DFT results

Formula & Case & Method & Remark & Out-of-plane polar cation-anion offset in cation plane 1 [Å] & Out-of-plane polar cation-anion offset in cation plane 2 [Å] & Out-of-plane polar cation-anion offset in cation plane 3 [Å] & Out-of-plane polar cation-anion offset in cation plane 4 [Å] & Out-of-plane polar cation-anion offset in cation plane 5 [Å] & Out-of-plane polar cation-anion offset in cation plane 6 [Å] \\
\hline
a shorted capacitor of tetragonal (P4mm) PbTiO3 (001) between Ir(001) electrodes & 16 cation planes thick, ending in TiO2 below and PbO above, fcc Ir strained to fit the film, abrupt single-domain model, polarized away from the top interface, planes counted from the interface that the polarization points away from & r2SCAN+rVV10 & not checked against measurements & 0.45 & 0.23 & 0.33 & 0.26 & 0.33 & 0.26 \\
short-circuited Pt/PbZr0.5Ti0.5O3/Pt heterostructure (tetragonal P4mm film, all layers (001)-oriented) & 16 cation planes thick, ending in (Zr,Ti)O2 below and PbO above, ordered alloy, fcc Pt strained to fit the film, abrupt single-domain model, polarized toward the top interface, planes counted from the interface that the polarization points away from & r2SCAN+rVV10 & not checked against measurements & 0.30 & 0.44 & 0.35 & 0.47 & 0.35 & 0.47 \\
short-circuited W(110)/wurtzite Al0.67Sc0.33N(0001)/W(110) capacitor & 8 cation planes thick, ordered alloy with zigzag chains of the rarer cation, bcc W strained to fit the film, abrupt single-domain model, with 1/3 N added for each outermost cation at its top interface, polarized toward the top interface, planes counted from the interface that the polarization points away from & r2SCAN+rVV10 & not checked against measurements & 0.55 & 0.52 & 0.52 & 0.52 & 0.53 & 0.52 \\
a shorted capacitor of polar (Pca21) HfO2 (111) between Ru(0001) electrodes & 6 cation planes thick, hcp Ru strained to fit the film, abrupt single-domain model, polarization counted from cubic fluorite, with 1/2 F added for each outermost cation at its top interface, polarized away from the top interface, planes counted from the interface that the polarization points away from & r2SCAN+rVV10 & not checked against measurements & 0.32 & 0.16 & 0.16 & 0.16 & 0.16 & 0.21 \\
a shorted capacitor of wurtzite Al0.67Sc0.33N (0001) between Pt(111) electrodes & 8 cation planes thick, ordered alloy with zigzag chains of the rarer cation, fcc Pt strained to fit the film, abrupt single-domain model, with Ti in place of the metal of the electrode's first plane at its top interface, polarized away from the top interface, planes counted from the interface that the polarization points away from & r2SCAN+rVV10 & not checked against measurements; an electrode reconstructed & 0.65 & 0.54 & 0.55 & 0.56 & 0.55 & 0.55 \\
a shorted capacitor of tetragonal (P4mm) PbZr0.5Ti0.5O3 (001) between Ag(001) electrodes & 16 cation planes thick, ending in (Zr,Ti)O2 below and PbO above, ordered alloy, fcc Ag strained to fit the film, single domain, polarized away from the top interface, planes counted from the interface that the polarization points away from & r2SCAN+rVV10 & not checked against measurements; an interface reacted & 0.73 & 0.31 & 0.41 & 0.30 & 0.42 & 0.31 \\
short-circuited Mo(110)/wurtzite Al0.67Sc0.33N(0001)/Mo(110) capacitor & 8 cation planes thick, ordered alloy with zigzag chains of the rarer cation, bcc Mo strained to fit the film, single domain, with Mg in place of all the outermost cations at its top interface, polarized away from the top interface, planes counted from the interface that the polarization points away from & r2SCAN+rVV10 & not checked against measurements & 0.93 & 0.50 & 0.49 & 0.49 & 0.49 & 0.49 \\
wurtzite Zn0.67Mg0.33O(0001) capacitor with Hf(0001) electrodes under short-circuit boundary conditions & d = 8 cation planes, chain-ordered alloy, hcp Hf electrode strained to the film, single polar domain, plane numbering starting from the interface P points away from & r2SCAN+rVV10 & not checked against measurements; an interface reacted & 3.02 & 0.62 & 0.62 & 0.62 & 0.61 & 0.60 \\
a shorted capacitor of tetragonal (P4mm) PbZr0.5Ti0.5O3 (001) between V(001) electrodes & 16 cation planes thick, ending in (Zr,Ti)O2 below and PbO above, ordered alloy, bcc V strained to fit the film, single domain, polarized away from the top interface, planes counted from the interface that the polarization points away from & r2SCAN+rVV10 & not checked against measurements; the electrode is strained by up to 5.3%; an interface reacted & 2.03 & 0.35 & 0.37 & 0.31 & 0.39 & 0.30 \\
capacitor at V = 0 (film: wurtzite AlN (0001), both electrodes: TiN (111) with Ti termination) & 8 cation planes thick, rock-salt TiN strained to fit the film, abrupt single-domain model, with 1/3 N added for each outermost cation at its top interface, polarized toward the top interface, planes counted from the interface that the polarization points away from & r2SCAN+rVV10 & not checked against measurements & 0.59 & 0.60 & 0.60 & 0.60 & 0.60 & 0.60 \\
a shorted capacitor of wurtzite Al0.67Sc0.33N (0001) between Al(111) electrodes & 8 cation planes thick, ordered alloy with zigzag chains of the rarer cation, fcc Al strained to fit the film, abrupt single-domain model, polarized from bottom to top, with one N vacancy in the layer of cation plane 4 from the bottom, one per 55 Å², neutral cell, planes counted from the interface that the polarization points away from & r2SCAN+rVV10 & not checked against measurements; an electrode reconstructed & 0.42 & 0.43 & 0.43 & 0.49 & 0.54 & 0.54 \\